(001) Sn2MgO3 surface (Pnma, No. 62), terminated by Sn over O, from the bulk band edges by r2SCAN -> E_vac − E_VBM 4.63 eV
SrLaZn10 (Pmmm), (001) surface, ending in half a plane of SrZn over Zn by r2SCAN -> isotropic part of the surface stress tensor (positive for tension) 1.2 N/m
NiBaF4 (Cmc21, No. 36), Ba vacancy migration, ion charge: 2, path: the easiest that leads in all three directions by r2SCAN+U on a learned potential's paths -> energy barrier for 3D migration 3.56 eV
(111) AlTiZr2 surface (Fm-3m, No. 225), terminated by a half-occupied layer of Al over Zr by r2SCAN -> surface energy per unit area 1.93 J/m^2
MgHgSe2 (Cm), Se vacancy, site 2a at 0.31 0 0.44, in the growth that favours it most by r2SCAN+rVV10 with HSE06 band edges (remark: further charges may be stable) -> formation energy with the Fermi level at midgap 1.34 eV
InCaF5 (C2/c, No. 15), small electron polaron by r2SCAN -> self-trapping energy EST 0.93 eV, level depth from the CBM (E_CBM − E) 3.52 eV, distortion energy E_dist 2.59 eV, migration barrier 0.49 eV
Ge0.057Cd0.943Te (F-43m, No. 216), chemically disordered alloy by r2SCAN+rVV10 -> E_form -0.46 eV atom⁻¹
In4CdP4Se (R3m, No. 160), Mg substitutional on In, 3a (0, 0, 0.59) by r2SCAN+rVV10 with HSE06 band edges -> acceptor ionization energy (0/-1) 0.06 eV, (0/-1) level's depth below the conduction band minimum 1.19 eV
stannite-type FeCu2GeSe4, neutral Cu vacancy defect, copper chemical potential at its upper limit by r2SCAN -> E_form 0.36 eV
(100) L21 AlMnCu2 surface, terminated by a half-occupied layer of Cu over MnAl by r2SCAN -> isotropic part of the surface stress tensor (positive for tension) 1.0 N/m
(010) CdCu2GeSeS3 surface (Cm, No. 8), terminated by CuS over CdGeSeS, from the bulk band edges by r2SCAN -> E_vac − E_VBM 5.52 eV
baddeleyite-type NbON (P21/c, No. 14), antisite N on the O sublattice by HSE06 -> acceptor ionization energy (0/-1) 0.78 eV, (0/-1) level's depth below the conduction band minimum 1.98 eV
ZnTa2O6 (Pbcn), Ta vacancy, site 4c at 0 0.78 0.25 by r2SCAN with HSE06 band edges -> unpaired-spin count for q = +3 2, unpaired-spin count for q = +2 1, unpaired-spin count for q = +1 0.00, unpaired-spin count for q = 0 1, unpaired-spin count for q = -1 2, unpaired-spin count for q = -5 0.00
(10-12) Mg2SrAs2 surface (P-3m1, No. 164), terminated by a half-occupied layer of Sr over Mg by r2SCAN+rVV10 -> calculated Eg(surface) 1.70 eV
MgZnO2 (P3m1), Mg vacancy by r2SCAN with HSE06 band edges -> (-1/-2) level relative to the valence band maximum 2.20 eV, (-1/-2) level's depth below the conduction band minimum 1.33 eV
fluorite-type Al2Au, Si at infinite dilution by r2SCAN (remark: it replaces Au) -> solution energy E_sol at solute saturation -0.18 eV, change in volume on solute incorporation -2.6 Å³ per solute atom